Co_i in ordered Hf0.5Zr0.5O2 (P-1, #2) (chemically ordered alloy) was studied in DD-RSH-CAM (remark: a lower state may be missing; this method missed its lab check), where its lower end of the stable charge-state range equals -1 e.

F_As in ordered In0.25Al0.75As (P-43m, #215) (chemically ordered alloy) was studied in r2SCAN with HSE06 band edges (remark: a charge may not be stable), where its lower end of the stable charge-state range equals -2 e.

Ir on Al's site in Al4Sb3As (P-43m) (an ordered alloy) was studied in r2SCAN+rVV10 with HSE06 band edges, where its lower end of the stable charge-state range equals -1 e.

Within hybrid DFT (HSE06), Co_Sb in rhombohedral antimony telluride (R-3m, #166) (remark: a charge may not be stable; a further charge may be stable; this method missed its lab check) is found to have a lower end of the stable charge-state range of -2 e.

Au_B in Al7 B1 N8 (Cm, #8) (chemically ordered alloy) was studied in r2SCAN with HSE06 band edges, where its lower end of the stable charge-state range equals -2 e.

Within r2SCAN with HSE06 band edges, K_Li in ferroelectric lithium niobate (remark: a further charge may be stable) is found to have a lower end of the stable charge-state range of 0.00 e.

Within DD-RSH-CAM, Si_i in ordered Ga0.5Al0.5Sb (P-4m2, #115) (chemically ordered alloy) (remark: a lower state may be missing; a charge may not be stable; a further charge may be stable; this method missed its lab check) is found to have a lower end of the stable charge-state range of -2 e.

Mn_Ti in tetragonal barium titanate was studied in DD-RSH-CAM (remark: the perfect host is probably unstable at 0 K; a further charge may be stable; this method missed its lab check), where its lower end of the stable charge-state range equals -3 e.

Nb_In in ordered In0.25Al0.75P (P-43m, #215) (chemically ordered alloy) was studied in DD-RSH-CAM (remark: a charge may not be stable), where its lower end of the stable charge-state range equals -1 e.

Within r2SCAN with HSE06 band edges, In_Bi in Aurivillius-phase strontium bismuth tantalate (Cmc2_1, #36) (remark: a further charge may be stable; a lower state may be missing) is found to have a lower end of the stable charge-state range of -2 e.

Within hybrid DFT (HSE06), Co on Ga's site in GaAl3P4 (P-43m) (an ordered alloy) (remark: this method missed its lab check) is found to have a lower end of the stable charge-state range of -1 e.

Au_Sc in cubic scandium oxide (Wyckoff position 24d, coordinated by 6 O at an average distance of 2.12 Å) was studied in hybrid DFT (HSE06), where its lower end of the stable charge-state range equals -2 e.

Within r2SCAN+rVV10 with HSE06 band edges, Cu_i in stibnite antimony trisulfide (Pnma, #62) (remark: a lower state may be missing) is found to have a lower end of the stable charge-state range of -3 e.

B on O's site in ZrSiO4 (I41/amd) was studied in DD-RSH-CAM (remark: the carriers may be the host's own; a charge may not be stable; a further charge may be stable), where its lower end of the stable charge-state range equals -3 e.

Within hybrid DFT (HSE06), Ag_Al in ordered Ga0.75Al0.25P (P-43m, #215) (chemically ordered alloy) is found to have a lower end of the stable charge-state range of -2 e.

Cl_i in bixbyite lanthanum oxide was studied in DD-RSH-CAM (remark: a lower state may be missing; a further charge may be stable; the guest may have taken a host atom's site; this method missed its lab check), where its lower end of the stable charge-state range equals -1 e.

Au_Mo in 3R-molybdenum disulfide was studied in DD-RSH-CAM (remark: a charge may not be stable), where its lower end of the stable charge-state range equals -2 e.